Simulation summary

Task: estimate the r2SCAN result for the (100) face of CsCNS in Pnma (t_film = 12.3 Å).
Answer: ionization potential 5.78 eV

Task: estimate the PBEsol result for the (111) face of ZrCs2I6 in Fm-3m (t_film = 20.0 Å).
Answer: ionization potential 5.55 eV

Q: What does RPBE give for the (0001) face of SiSn in P-6m2 (H-passivated thin film, t = 21.1 Å)?
A: The ionization potential is 4.21 eV.

Task: estimate the r2SCAN result for a sheet of WSSe in P-3m1 (1 layer) (remark: doubtful).
Answer: ionization potential 5.94 eV

Q: What does PBE+D3 give for the (11-20) surface of Mg2ZnS3 in P-3m1 (7.3 Å film)?
A: The ionization potential is 5.33 eV.

Task: estimate the PBE result for the (100) surface of K4NaCl5 in C2/m (6.4 Å film).
Answer: ionization potential 4.97 eV

Task: estimate the PBE+D3(BJ) result for an isolated sheet of GaAlCl6 in C2 (N = 2 layers).
Answer: ionization potential 7.84 eV

Task: estimate the PBE result for a neutral S vacancy (next to 3 W) in a sheet of W2MoS6 (27-atom cell).
Answer: ionization potential 5.72 eV